First-principles data

Compound  Case  Theory  Remark  Result
low quartz (SiO2)  Zr dopant on a Si site neighboring a H interstitial, charge +1, atom: Zr with 4 O at 1.91 to 2.13 Å, part of the defect  PBEsol ΔSCF on r²SCAN geometries  such values missed their lab check, which had only other elements  core-level Zr 3d binding-energy shift (relative to Zr on Si's site at charge 0) 1.54 eV
amorphous Hf0.5Zr0.5O2 on amorphous SiO2  Zr atom (bonded to 7 O at 2.04 to 2.79 Å; 3.7 Å into the amorphous Hf0.5Zr0.5O2 from the interface) in a stack  r²SCAN ΔSCF on HSE06 geometries  atoms' shifts narrowly missed their lab check; one small model of the interface  core-level Zr 3d binding-energy shift (relative to the mean line inside the amorphous Hf0.5Zr0.5O2) 0.38 eV
O-enriched TiN(001)/monoclinic ZrO2(010)/TiN(001) heterostructure (O excess of 5.5 nm⁻²)  Zr atom (bonded to 8 O at 2.10 to 2.53 Å; 3.2 Å from the defect's centre; 3.0 Å into the monoclinic ZrO2(010) from the electrode's outer plane) at H on O's site (2.0 Å into the monoclinic ZrO2(010) from the electrode's outer plane) in a stack  LAK ΔSCF on r²SCAN geometries  atoms' shifts narrowly missed their lab check; one small model of the interface; includes a wider rearrangement of the stack; atoms move off their sites; without the defect, a final state screened by an electron from the metal, up to 1 eV under the poorly screened one; a final state screened by an electron from the metal, up to 1 eV under the poorly screened one  core-level Zr 3d binding-energy shift (relative to the same atom without the defect) 0.16 eV
monoclinic ZrO2  C dopant on an O site neighboring a Ge dopant on a Zr site, charge -2, on the O site with 4 Zr at 2.15 to 2.27 Å, atom: Zr with 6 O at 2.07 to 2.29 Å and 1 C at 2.26 Å, 2.3 Å from the defect  PBEsol ΔSCF on r²SCAN geometries  such values missed their lab check, which had only other elements  core-level Zr 3d binding-energy shift (relative to the perfect crystal) -1.21 eV